Zr-Nb-Zn compound Zr4NbZn3 (P4/mmm, #123) / r²SCAN / second-order elastic constant C11 137 GPa / second-order elastic constant C12 118 GPa / second-order elastic constant C13 94.1 GPa / second-order elastic constant C33 131 GPa / second-order elastic constant C44 63.3 GPa / second-order elastic constant C66 65.7 GPa
Ni-Au-Zn compound Ni2Au2Zn3 (C2/m, #12) / r²SCAN / second-order elastic constant C46 -2.1 GPa